DFT results

BaSrLaO3 (space group #15) / hybrid DFT (HSE06) (remark: doubtful: it includes the strain energy of another functional's geometry) / ΔH_f -2.74 eV/atom
Ta5VRhNi (space group #25) / PET-OMat-S (machine-learned potential) / ΔH_f -0.18 eV/atom